non-crystalline In–Ga–Zn oxide with [In]:[Ga]:[Zn] = 2:1:3, Zn atom (bonded to 4 O; 3.82 Å from the defect) (the lower in coupling of 2 such) at interstitial H (charge +1; as a hydroxyl; nearest metals Ga at 2.4 Å, In at 2.5 Å, Zn at 2.6 Å, Zn at 2.7 Å and In at 3.2 Å) by r²SCAN (remark: such values missed their lab check; a learned potential made the glass; includes a lasting rearrangement of the glass) -> quadrupole coupling C_Q of ⁶⁷Zn -19.7 MHz, field-gradient asymmetry η 0.53
Hf0.5Zr0.5O2:(Ge,Ce) in the polar Pca2₁ phase, on 3.12% and 3.12% of cation sites respectively, 0 GPa, one Hf15Zr15GeCeO64 quasirandom supercell, spatially uniform +P to −P switching, tetragonal pathway by r²SCAN+rVV10 (remark: not checked against measurements) -> switching barrier 33.6 meV per formula unit, energy of the reversed state relative to the start, with the dopants left in place -5.1 meV per formula unit, spontaneous polarization (half the charge switched along c) 48.4 μC/cm²
amorphous In-Ga-Zn oxide (In:Ga:Zn = 5:1:3), O atom (bonded to 1 In, 1 Ga and 2 Zn; 3.21 Å from the defect) at an O vacancy (charge 0; the missing O was bonded to 2 In and 2 Zn; nearest metals Zn at 1.6 Å, Zn at 1.7 Å, In at 2.0 Å, In at 2.3 Å and Ga at 3.3 Å) by LAK on r²SCAN geometries (remark: such values missed their lab check; a learned potential made the glass; the structure isn't a minimum in HSE06) -> quadrupole coupling C_Q of ¹⁷O -2.73 MHz
reaction Hf(cyclo[CCHCHCHCH])Cp(NH)Cl* → HfCp(NH)Cl* + cyclo[CCHCHCHCH]* on Hf/N-terminated HfN(100) by RPBE//rev-vdW-DF2 (remark: this method puts whole depositions too far uphill) -> reaction energy (each species adsorbed separately) 0.50 eV
amorphous In-Zn mixed oxide with a molar In-to-Zn ratio of 2:1, O atom (bonded to 1 In and 3 Zn; 3.43 Å from the defect) at an O vacancy (charge +2; the missing O was bonded to 4 In; nearest metals In at 2.4 Å, In at 2.5 Å, In at 2.5 Å, In at 2.7 Å and Zn at 3.5 Å) by r²SCAN (remark: not checked against measurements; a learned potential made the glass; without the cell's charged background, about 0.2 eV higher per unit of positive charge; with the core hole its sign may differ) -> initial-state O 1s binding-energy shift (relative to its element's mean in the defect-free film) 0.27 eV, initial-state O 1s binding-energy shift (relative to the same atom without the defect) 0.04 eV
Si2H6 on Cl-precovered (7.2 Cl/nm²) Ru/Si-terminated CsCl-type RuSi(110), lateral cell area: 0.97 nm² by rev-vdW-DF2 (remark: this method missed its lab check on clean surfaces; the surface itself rearranges; the layer rearranges into a higher form than its reference, and a lower one may exist; an adsorbate has partly split; it may split as it lands) -> change in adsorption energy from the clean surface (positive if weaker) 1.03 eV
Au (Fm-3m), Ti on Au's site at the 1/2⟨110⟩ 60° dislocation, Burgers vector 1/2⟨110⟩, line along ⟨110⟩, glide plane (111), one defect per 8.7 Å of line by PBEsol -> distance from Ti to its nearest atom (in the bulk) 2.84 Å, Löwdin charge of Ti (in the bulk) 0.18 e
product complex of the gas-phase silylation Cu(hfac)(cod) + SiH4 → Cu(SiH3)(cod) + Hhfac, singlet; Hhfac: hexafluoroacetylacetone (enol), cod: 1,5-cyclooctadiene, hfac: hexafluoroacetylacetonate by r²SCAN-D4//ωB97X-D3(BJ) (remark: not checked against measurements) -> enthalpy at 298 K relative to the separated reactants 81.3 kJ/mol
amorphous InGaZnO4 of low density (4.75 g/cm³), O atom (of those within 4 Å) whose 1s level changes most at an O vacancy (charge +2) by r²SCAN with half a core hole (remark: such values missed their lab check; a learned potential made the glass; some sites aren't minima in HSE06; some sites include a lasting rearrangement of the glass) -> scatter (1σ) of the centroid of the O K-edge absorption (over 36 sites) 0.33 eV, centroid of the O K-edge absorption (over 528 to 548 eV, with 1 eV broadening, calibrated to ZnO's measured peak, mean over the 3 sites where it's bonded to 2 Ga and 1 Zn) 538.89 eV, centroid of the O K-edge absorption (over 528 to 548 eV, with 1 eV broadening, calibrated to ZnO's measured peak, mean over the 5 sites where it's bonded to 2 In and 1 Ga) 538.60 eV, centroid of the O K-edge absorption (over 528 to 548 eV, with 1 eV broadening, calibrated to ZnO's measured peak, mean over the 3 sites where it's bonded to 3 In and 1 Zn) 538.20 eV, centroid of the O K-edge absorption (over 528 to 548 eV, with 1 eV broadening, calibrated to ZnO's measured peak, mean over the 6 sites where it's bonded to 1 In and 2 Ga) 538.88 eV, centroid of the O K-edge absorption (over 528 to 548 eV, with 1 eV broadening, calibrated to ZnO's measured peak, mean over the 5 sites where it's bonded to 1 In, 1 Ga and 1 Zn) 538.86 eV
few-layer MoS2 (N = 6) with AbA BcB CaC BcB AbA BcB stacking, anion positions in capital letters, lowest atomic plane first by rev-vdW-DF2 (remark: not checked against measurements; this method probably binds layers somewhat too strongly) -> interlayer binding energy (per interface) 22.66 meV/Å²
wurtzite aluminum nitride, substitutional Zn impurity at the Al site, charge +1, spin 1, about Cs symmetry, nucleus: N with 3 Al at 1.91 Å and 1 Zn at 2.15 Å, with the most spin, mean of 2 alike by r²SCAN on HSE06 geometries (remark: in a test radical the isotropic part was over 25% off the all-electron value) -> isotropic ¹⁴N hyperfine coupling a 14.0 MHz, axial ¹⁴N hyperfine coupling b (A∥ = a + 2b) 11.2 MHz
clean Ge(001)-2×1, band of the bend of SiH bonded to two Cl and Ge (the lower in wavenumber of 2 such; one mode per cell) at the reacting site after the step SiH2Cl2(g) → SiHCl2* + H* (at the two atoms of one dimer (bare Ge and bare Ge)), 2.6 nm² cell by PBEsol (remark: not checked against measurements; the product may have lower forms; rough, from few k-points) -> infrared intensity (per cell, summed over both in-plane directions) 120 km/mol
ZrCl4 adsorbed on a bare NiO(100) slab, non-dissociative adsorption, θ = 0.73 nm⁻² by r²SCAN+rVV10 (remark: no Hubbard U) -> shortest bond from adsorbate Cl to surface Ni 2.47 Å, shortest bond from adsorbate Zr to surface O 1.93 Å, largest change in Zr-Cl bond length on adsorption 0.131 Å
GaN(11-20) surface without adsorbates, neutral Y atom on Ga's site, lateral cell area of 1.14 nm² by rev-vdW-DF2//r²SCAN+rVV10 (remark: r2SCAN+rVV10 missed its lab check) -> segregation energy from the fifth atomic layer to the top atomic layer (negative if favourable) -1.68 eV, segregation energy from the fifth atomic layer to the second atomic layer (negative if favourable) -0.26 eV, segregation energy from the fifth atomic layer to the third atomic layer (negative if favourable) -0.14 eV, segregation energy from the fifth atomic layer to the fourth atomic layer (negative if favourable) 0.04 eV
non-crystalline In–Ga–Zn oxide with [In]:[Ga]:[Zn] = 2:1:2, O atom (of a hydroxyl; neighbours Ga at 1.92 Å (which has 4 O), In at 2.15 Å (6 O); H at 0.989 Å; 0.99 Å from the defect) at an O vacancy holding two H (charge +2; as one H on metal and a hydroxyl; the missing O was bonded to 1 In, 1 Ga and 1 Zn; nearest metals Ga at 1.7 Å, In at 2.3 Å, Zn at 2.4 Å, In at 3.3 Å and Zn at 3.4 Å) by LAK ΔSCF on r²SCAN geometries (remark: a learned potential made the glass; without the cell's charged background, about 0.2 eV higher per unit of positive charge) -> core-level O 1s binding-energy shift (relative to its element's mean in the defect-free film) 1.82 eV
(CH3)3CN ligand loss, Mo((CH3)3CN)2(N(CH3)2)2(ads) → Mo((CH3)3CN)(N(CH3)2)2(ads) + (CH3)3CN(ads), on Mo(110) with 11.4 Si atoms/nm² preadsorbed, lateral cell area: 1.75 nm² by rev-vdW-DF2 (remark: the surface itself rearranges) -> Mo-N distance in the transition state (breaking bond) 2.36 Å, magnitude of the transition state's imaginary frequency (rigid slab) 129 cm-1, net Bader charge on the adsorbate in the transition state -2.18 e, zero-point correction to the forward barrier -0.04 eV
tetragonal ordered AlSb0.5As0.5 (P-4m2), substitutional B impurity at the As site, chemically ordered alloy by DD-RSH-CAM (remark: may be too deep) -> zero phonon line (electron capture at charge -1) 0.85 eV, relaxation energy (electron capture at charge -1) 0.15 eV, mean phonon energy (electron capture at charge -1) 39 meV, lower bound on the Huang Rhys factor (electron capture at charge -1) 3.8, classical barrier to nonradiative capture (electron capture at charge -1) 0.86 eV, emission peak if radiative (electron capture at charge -1) 0.71 eV
third activated complex of the reaction in which an aqueous OH⁻ ion breaks the silicon–oxygen bond of the SiO2 model compound SiF3-OSiH3, 2 further explicit waters, etchant at 1 mol/L, associative path; at this point: Si-O breaks and 2 H transfers by ωB97M-V/SMD//B3LYP-D4 -> Si-O Wiberg bond order (bond to the leaving group) 0.43, intrinsic atomic orbital charge on the central Si 1.93 e, intrinsic atomic orbital charge on the leaving O -0.94 e
4H-SiC (P63mc), Si on C's site next to interstitial F, on the hexagonal site of C, net spin 0 μB at charge +1 and 1 μB at charge 0, in a metastable form at charge +1 by DD-r²SCAN (remark: one charge is never the lowest (negative U); such values missed their lab check) -> relaxation energy (charge +1, from the geometry of charge 0) 1.54 eV
cubic gallium phosphide, Cu at an interstitial site, q = +1 by r²SCAN + T-matrix (remark: not checked against measurements; the defect's scattering is probably a little low; a charged defect's resonance can depend on the cell's size) -> lowest resonant phonon-scattering frequency (sharp or broad, from the scattering phase shifts) 1.9 THz
amorphous-phase Co65Ta35, MQ model, ferromagnetic initialisation, without lattice vibrations, both spin channels conducting in parallel by PBEsol + Kubo-Greenwood (remark: this method missed its lab check on glasses; spin mixing could raise it; from only two cells; a learned potential made the glass) -> residual resistivity 148 μΩ cm
interstitial P in the Cu(100) subsurface, 1.7 P/nm², most stable site at a depth of 2.15–4.3 Å by RPBE on rescaled rev-vdW-DF2 geometries (remark: the same calculation in rev-vdW-DF2 missed its lab check on pure metals) -> absorption energy (P taken from gaseous PH3 minus 3/2 H2, negative if exothermic) 2.04 eV, energy relative to P on the surface 2.75 eV
fluorinated monoclinic HfO2(-111), with 18.3 F per nm², surface Hf atom (bonded to 3 O and 4 F, and to N of the adsorbate; 1.8 Å below the adsorbate-free surface's top heavy atom) beside intact adsorbed NMe3, coverage 0.76 per nm² by r²SCAN on r²SCAN+rVV10 geometries (remark: the surface is metastable, as it has a lower form; a bond of the surface opens) -> Bader charge of Hf (ground state) 2.71 e, Bader charge of Hf (with the core hole, counting its charge) 2.83 e
hydrogenated amorphous silicon, with 10% H (modelled as H12Si108), reaction Si-H + HCl → Si-Cl + H2 of one molecule with one Si-H bond, at one 1.5 Å bond picked as typical, with the attacked Si bonded to H at 1.50, Si at 2.38, Si at 2.39 and Si at 2.41 Å, and the leaving H to 1 Si by r²SCAN+rVV10 (remark: a learned potential made the glass) -> calculated gap of the cell at Γ (before the molecule comes) 1.17 eV, calculated gap of the cell at Γ (with the molecule beside it, before it reacts) 1.18 eV, calculated gap of the cell at Γ (at the transition state) 1.21 eV, calculated gap of the cell at Γ (in the product) 1.17 eV